Computed values

Crystal	System	Theory	Remark	Result
the reaction H2* → 2 H* on Mo(110) precovered with 1.8 CH2CHCH2 per nm²	1.12 nm² cell	RPBE//rev-vdW-DF2	not checked against measurements	ΔE$_{r}$ (each adsorbed species calculated separately) -1.09 eV
amorphous SiO2 with 4.1 OH per nm²	etch step (*O)Si(OH)3 + H2O(g) → *OH + Si(OH)4(g) (H2O breaking the last Si-O back bond; once the site has reacted with 2 H2O), at the Si that starts bonded to O at 1.62, O at 1.63, O at 1.63 and O at 1.63 Å, whose 1.63 Å bond breaks, 1.45 nm² cell	HSE06-D3(BJ)//r2SCAN+rVV10	one patch of a glass that a learned potential made; one site of one small amorphous model; the surface is metastable, as it has a lower form	lowest unoccupied energy level of the slab relative to vacuum after the reaction step and removal of any gaseous product -1.57 eV